DFT results

crystal, symmetry, system, theory, result
Ga2ZnZr, No. 123, -, r²SCAN, density of states within about 0.4 eV of the Fermi level 0.237 states/eV per atom; shear modulus (Hill average) 74.36 GPa; Young's modulus (Hill average) 183.2 GPa; elastic constant C11 211.9 GPa; elastic constant C12 60.32 GPa; elastic constant C13 63.53 GPa
Zr6C5, No. 12, -, mBEEF, density of states within about 0.4 eV of the Fermi level 0.254 states/eV per atom
Bi2Zr6As, No. 157, "Y-on-Zr substitution (11-fold site), 1 in 18", r2SCAN+SOC, density of states within about 0.4 eV of the Fermi level 0.721 states/eV per atom
ZrHf2C2N, No. 164, -, r2SCAN+SOC, density of states within about 0.4 eV of the Fermi level 0.151 states/eV per atom
Sn3Ge7Si2, P3m1, "Bi substituting for Sn (next to 1 Ge and 3 Sn), 1 in 9", AM05, density of states within about 0.4 eV of the Fermi level 0.232 states/eV per atom
Pt5Ag3, Cm, -, GGA-PBEsol, density of states within about 0.4 eV of the Fermi level 0.758 states/eV per atom
Ta3CaBa4O12, No. 229, "C-on-O substitution (next to 1 Ta), 8.33% C", r2SCAN+D3(BJ), density of states within about 0.4 eV of the Fermi level 0.273 states/eV per atom
RbO8, No. 123, -, rVV10, density of states within about 0.4 eV of the Fermi level 0.442 states/eV per atom